Calculated properties

r2SCAN run on MgCrRh2 (P4/mmm) finished: E_f = -0.30 eV atom⁻¹
r2SCAN run on Ni3CrSe2S2 (Cmm2) finished: Bader partial charge averaged over Ni sites = 0.43 e, Bader partial charge averaged over Cr sites = 1.07 e, Bader partial charge averaged over Se sites = -0.49 e, Bader partial charge averaged over S sites = -0.69 e